Calculations on CH₃CH* ⟶ CH₂CH* + H* at the Ni-terminated (100) facet of δ-phase Ni₂Si (lattice constants b < a < c) with harmonic transition-state theory on RPBE//rev-vdW-DF2 yield a decadic logarithm of the forward rate coefficient in s⁻¹ at 200 °C of 9.2, a decadic logarithm of the forward rate coefficient in s⁻¹ at 300 °C of 9.8, a decadic logarithm of the forward rate coefficient in s⁻¹ at 400 °C of 10.2 and a log10 k_b (s⁻¹ per site, unit coverages) at 300 °C of 9.4. With harmonic transition-state theory on rev-vdW-DF2, we obtain for Si(CH₃)₃(OH)* → Si(CH₃)₃* + OH* on Ru(0001) (remark: this method missed its lab check on barriers) a decadic logarithm of the forward rate coefficient in s⁻¹ at 200 °C of 0.7, a decadic logarithm of the forward rate coefficient in s⁻¹ at 300 °C of 2.6, a decadic logarithm of the forward rate coefficient in s⁻¹ at 400 °C of 4.0, a log10 k_b (s⁻¹ per site, unit coverages) at 300 °C of 3.7 and a common logarithm of the reaction probability per molecule striking the surface from the gas at 300 °C of -6.4. Calculations on the reaction H2* → 2 H* on Mo(111) with rev-vdW-DF2 (remark: not checked against measurements) yield a reaction energy for separately adsorbed reactants and products of -0.90 eV. Calculations on single Mn atom on Se-deficient freestanding monolayer 1T-HfSe₂, one Se atom removed from the top surface (at the saddle point for penetration through the sheet) with r²SCAN+rVV10 yield a h above the central plane of the sheet of 0.37 Å, a Bader partial charge of manganese of 0.28 e, a shortest Mn–Hf distance d_min of 2.64 Å, a shortest Mn–Se distance d_min of 2.68 Å and an E_def of the sheet of 0.27 eV. With transition-state theory on rev-vdW-DF2//r²SCAN+rVV10, we obtain for the reaction Zr(NMe2)4 → C8H23N4Zr* + H* (by C-H scission; Zr(NMe2)4 = tetrakis(dimethylamido)zirconium) on bare Co(0001) (0.84 nm² cell, gas at 10 Pa) (remark: this method missed its lab check on sticking probabilities; assumes that the H is carried off; crowded by its periodic images; with estimated vibrations) a log10 of the net turnover frequency in s⁻¹ at 150 °C, neglecting competing reactions of 4.2, a log10 of the net turnover frequency in s⁻¹ at 250 °C, neglecting competing reactions of 4.1, a log10 of the net turnover frequency in s⁻¹ at 350 °C, neglecting competing reactions of 4.1 and a log10 of the net turnover frequency in s⁻¹ at 450 °C, neglecting competing reactions of 4.1. With HSE06 ΔSCF on r²SCAN+rVV10 geometries, we obtain for a Hf atom (bonded to 4 O, and to O of the surface) of intact adsorbed Hf(OMe)4 on SiO₂ (amorphous, 4.1 surface OH per nm²) (adsorbate coverage of 0.69 per nm²) (remark: not checked against measurements; one small patch, and a learned potential made the glass; the surface is metastable, as it has a lower form; less sure for a transition metal in a compound) a core-level Hf 4f7/2 binding-energy shift (relative to Hf bonded to 4 O in gaseous Hf(OMe)4) of 0.48 eV. With HSE06 on r²SCAN geometries, we obtain for an In atom (bonded to 6 O at 2.06 to 2.58 Å) in amorphous indium-zinc oxide (5:1 In:Zn) (defect-free, melt-quenched sample 1) (remark: such values missed their lab check, which had only other elements; a learned potential made the glass) a ¹¹⁵In NMR quadrupolar coupling parameter C_Q of -324 MHz. With LDA, we obtain for monoclinic (P21/c) HfO₂ where La and Sc occupy 6.25% and 6.25% of the cation sites and compensating vacancies occupy 3.12% of the O sites (zero pressure, one Hf₂₈La₂Sc₂O₆₂ SQS) (remark: not checked against measurements) a shortest axis of the pseudocubic unit cell of 5.087 Å, a middle pseudocubic lattice parameter of 5.152 Å and a longest pseudocubic lattice constant of 5.223 Å. With PW6B95-D3(BJ)//ωB97X-D3(BJ), we obtain for the gas-phase reaction Ru(EtCp)(dmpd) + Si(OH)4 → Ru(OSi(OH)3)(dmpd) + EtCpH (second reactant: a molecular model of a silanol, in a model with no Si-H; surface modeled: silica; EtCpH: 1-ethylcyclopentadiene, dmpd: 2,4-dimethylpentadienyl) (remark: not checked against measurements; the saddle lies below the separated products; part of the path wasn't followed, so the barrier may be higher) an activation enthalpy ΔH‡ at 298 K for the singlet pathway from isolated reactants of 149.8 kJ mol⁻¹. With HISS, we obtain for Si-O• near SiO₂/Si(001) (model 2) (3.4 Å into the amorphous SiO2 from interface 2, total charge 0, reaction: O-H → bare O + H in a nearby bond) (remark: one path at one site in one model; an end point may not be fully relaxed; the path dips below its end; not checked against measurements) an activation energy of the reverse reaction of 0.51 eV and a reaction energy, ΔE of 3.39 eV. With transition-state theory with Eckart tunneling on ωB97M-V//ωB97X-D3(BJ), we obtain for the gas-phase oxidative addition of H₂ to Pt(CH₃)₂(CO)₂ to form PtH₂(CH₃)₂(CO)₂ (remark: this method missed its lab check on rates; may be far slower at low pressure) a log10 of the ratio of reaction rate to collision rate at 100 °C in the high-pressure limit of -19.1, a log10 of the ratio of reaction rate to collision rate at 200 °C in the high-pressure limit of -15.8, a log10 of the ratio of reaction rate to collision rate at 300 °C in the high-pressure limit of -13.7 and a log10 of the ratio of reaction rate to collision rate at 400 °C in the high-pressure limit of -12.2. With HSE06 on r²SCAN geometries, we obtain for a Zn atom (bonded to 4 O; 3.10 Å from the defect) at interstitial H (charge -1; as H on metal; nearest metals In at 1.8 Å, Zn at 2.0 Å, In at 2.8 Å, In at 2.9 Å and Ga at 2.9 Å) in a-InGaZnO (In:Ga:Zn = 2:1:1) (remark: such values missed their lab check; a learned potential made the glass; usually not the lowest form at this charge) a ⁶⁷Zn quadrupolar coupling constant C_Q of 15.0 MHz. With ωB97M-V//ωB97X-D3(BJ), we obtain for gas-phase elimination of the NH₂⁻ anion from Mg(NH₂)₂⁻ to leave Mg(NH₂) (remark: not checked against measurements) a ΔE_diss(0 K) of 3.04 eV. Calculations on one Ru atom on suspended single-layer 1H-WSe₂ with two vertically aligned Se vacancies, one per face (adsorption configuration, supercell of 79 atoms excluding the adatom) with HSE06+rVV10 on r²SCAN+rVV10 geometries yield a HOMO energy referenced to vacuum at the atom-bearing face of -5.26 eV and an E_LUMO vs. vacuum level on the side with the atom of -3.74 eV. Calculations on Pd2In3 (space group P-3m1) with PBEsol (remark: not checked against measurements) yield a ρ₀λ product along a (constant mean free path approximation) of 13.0 ×10⁻¹⁶ Ω m², a ρ₀λ product along c (constant mean free path approximation) of 19.2 ×10⁻¹⁶ Ω m² and a product of bulk resistivity and electron mean free path, averaged over current directions, with constant mean free path of 14.6 ×10⁻¹⁶ Ω m². Calculations on rock-salt AlN co-doped with 4.17 at.% Mg and 4.17 at.% Hf (cation basis) (zero pressure, one Al₄₄Mg₂Hf₂N₄₈ SQS) with LDA (remark: the same calculation in r2SCAN+rVV10 missed its lab check) yield a relative energy (wurtzite phase = 0) of 163.2 meV per formula unit. With LAK on r²SCAN geometries, we obtain for an O atom (bonded to 1 In, 1 Ga and 2 Zn at 1.95 to 2.10 Å) in InGaZnO₄ with an amorphous structure (defect-free, melt-quenched sample 1) (remark: such values missed their lab check; a learned potential made the glass) a ¹⁷O C_Q of -1.62 MHz. Calculations on gaseous Fe(C8H7F3NOS)2(OtBu) (C8H7F3NOS has SMILES Cc1nc(C=C([O-])C(F)(F)F)sc1C) (from the crystal with space group P-1, 2 formula units per primitive cell) with rev-vdW-DF2 yield an electric dipole moment of 2.73 D, a mean Fe–O bond distance of 1.905 Å and a mean Fe–N bond distance of 2.179 Å. Calculations on substitutional I at the Ru site 4.3 Å below the Al-terminated RuAl(100) surface with rev-vdW-DF2 (remark: this method missed its lab check on pure metals) yield an I_Ru defect formation energy with chemical potentials fixed by gas-phase HI minus ½ H₂ for I and the elemental solid for Ru of 3.66 eV. Calculations on the reaction OH(surface) + 1/2 Br2(g) → Br(surface) + 1/2 O2(g) + 1/2 H2(g) on hydroxylated monoclinic HfO₂(-111) surface bearing 2.3 terminal OH/nm² and 2.3 bridging OH/nm², after 0.8 OH/nm² were substituted by Br (1.31 nm² surface cell) with RPBE//r²SCAN+rVV10 (remark: not checked against measurements) yield a ΔE_r averaged over coverage from 0 to this value of 1.58 eV. Calculations on Ni2B (space group I4/mcm) with rev-vdW-DF2 (remark: not checked against measurements) yield a Gibbs formation energy at 200 °C, harmonic phonons of -0.306 eV atom⁻¹, a Gibbs formation energy at 300 °C, harmonic phonons of -0.309 eV atom⁻¹ and a Gibbs formation energy at 400 °C, harmonic phonons of -0.311 eV atom⁻¹. Calculations on a pair made of a missing silicon atom and a germanium-for-silicon substitution in β-Si₃N₄ (energetically preferred configuration in each charge state) with r2SCAN (remark: the supercell may bias an open shell's anisotropy; not checked against measurements) yield a strain derivative of the defect formation energy, dE_f/dε, for biaxial tension in the (001) plane, q = -1, E_F at the VBM of -14 meV/%, a rate of change of the formation energy with uniaxial-stress tensile strain along [100], q = -1, Fermi energy at the valence band edge, lowest value over orientations of -62 meV/% and a strain coefficient of the formation energy (tension positive) for uniaxial loading along [100] with free lateral relaxation, most positive over orientations, charge -1, Fermi level at E_V of 102 meV/%. Calculations on a freestanding (010)-oriented ZrO₂ thin film 8 cation layers thick, cut from the ferroelectric orthorhombic Pca2_1 phase (polar direction c, at the film's own equilibrium in-plane lattice, areas of the bulk-truncated cell, no surface passivation) with HSE06 on r²SCAN+rVV10 geometries (remark: this method missed its lab check; the k-mesh can miss a band edge) yield a mean bulk-based ionization potential (IP) of the top and bottom surfaces of 8.43 eV. With optB88-vdW//PBE0-D3(BJ), we obtain for the gas-phase reaction Co(Me-amd)2 → Co(CH3NC(CH3)N)(Me-amd) + CH3 (Me-amd: N,N'-dimethylacetamidinate) (remark: not checked against measurements; a ground state's spin is unsure) a heat of reaction, ΔH, at 298 K of 222.4 kJ mol⁻¹.